DFT results

[RPBE//rev-vdW-DF2] MoCl₂(ads) → MoCl(ads) + Cl(ads) on Si-terminated Mo₃Si(110): Ea from the adsorbed reactant = 0.15 eV
[optB88-vdW//r2SCAN+rVV10] bare W(110), reaction Hf(OiPr)4 → C12H27HfO4* + H* (by C-H scission; Hf(OiPr)4 = tetraisopropoxohafnium) at a full inhibitor layer of butanethiol (bound by BuSH → C4H9* + S* + ½ H2; 2.7 per nm²), 1.48 nm² cell (remark: not checked against measurements; an unconfirmed saddle): transition-state energy relative to the separated reactants = 0.05 eV, shift of the transition-state energy by the inhibitor, inhibited less uninhibited surface, each at its best site = 2.92 eV
[r2SCAN+rVV10//rev-vdW-DF2] CH₃O(a) → CH₃(a) + O(a) on the Ru(10-11) facet (remark: the same calculation in rev-vdW-DF2 missed its lab check): Ea from the adsorbed reactant = 1.39 eV
[HSE06 on r2SCAN geometries] amorphous In-Ga-Zn-O (In:Ga:Zn = 2:3:1), In atom (with a share of the trapped electrons; neighbours O at 2.19, 2.21, 2.35 and 2.39 Å; nearest metal Ga at 2.83 Å; 3.14 Å from the defect) at interstitial H (charge -1; as a hydroxyl; nearest metals Ga at 2.5 Å, Ga at 2.6 Å, Ga at 2.6 Å, In at 2.9 Å and In at 2.9 Å) (remark: such values missed their lab check, which had only other elements; a learned potential made the glass; it may ionize in a larger cell; metals trap two of the electrons, and in HSE06 such forms are almost never as stable as charge +1; the sign means little, as η is near 1): ¹¹⁵In quadrupole coupling C_Q (eQV_zz/h) = 302 MHz, asymmetry parameter η of the electric field gradient tensor = 0.99
[r2SCAN+rVV10//rev-vdW-DF2] the reaction cyclo[CH(CH3)CH2CH2CH2CH2]* → cyclo[C(CH3)CH2CH2CH2CH2]* + H* on Ir(211) (remark: not checked against measurements): ΔEr (each adsorbed species calculated separately) = -0.89 eV
[r2SCAN+rVV10] low-cristobalite SiO₂(101) with 4.9 single silanol groups per square nanometre, reaction O-H* + AlEt3 → O-AlEt2* + C2H6 (first ligand exchange), 1.63 nm² cell (remark: not checked against measurements): adsorption energy before reaction (negative if bound) = -1.34 eV, energy change on going from the separated reactants to the separated products = -2.13 eV, reaction energy at the most stable site found, from separated reactants to separated products = -2.88 eV, energy of reaction from isolated reactants to adsorbed products, before any product desorbs = -2.51 eV, desorption energy of the gas-phase product = 0.38 eV
[GGA-PBEsol] wurtzite-structure Al₀.₆₇Sc₀.₃₃N with 16.7% of its cation sites occupied by La, (0001) film at -2% biaxial strain, one quasi-random Al24Sc16La8N48 cell, lowest unconstrained path found for polarization reversal in 48 formula units (remark: not checked against measurements): activation barrier for ferroelectric switching = 36.0 meV per formula unit
[r²SCAN] ZnO, Li atom occupying a Zn lattice site (Li_Zn), in its lowest form at each charge (remark: not checked against measurements): defect relaxation volume for q = 0 = -4.4 Å3